tetragonal AuLi2AsS4 in P-42m by LDA (remark: doubtful: the gap is so narrow that the bands may be inverted) => CBM effective mass 0.52 m0